Simulation summary

Crystal	Space group	Method	Stabilisation energy of the self-trapped hole relative to the delocalised hole [eV]	Self-trapped hole level depth [eV]
Al2BeO8Si2	I41/acd, tetragonal	DFT (r2SCAN)	0.77	2.21